Simulation summary

r²SCAN gives a Ga atom (bonded to 6 O; 3.53 Å from the defect) at an O vacancy holding one H (charge -1; as H on metal; the missing O was bonded to 2 In and 2 Zn; nearest metals Zn at 1.7 Å, Zn at 1.9 Å, In at 2.7 Å, In at 2.7 Å and Ga at 3.2 Å) in amorphous InGaZnO4 (cooled at 270 K/ps) (remark: not checked against measurements; a learned potential made the glass; metals trap two of the electrons, and in HSE06 such forms are almost never as stable as charge +1; includes a lasting rearrangement of the glass; without the cell's charged background, about 0.2 eV higher per unit of positive charge; with the core hole its sign may differ) an initial-state Ga 1s core-level binding energy shift relative to the Ga average in the defect-free film of -0.37 eV and a defect-induced initial-state shift in the Ga 1s binding energy of the same atom of 0.15 eV.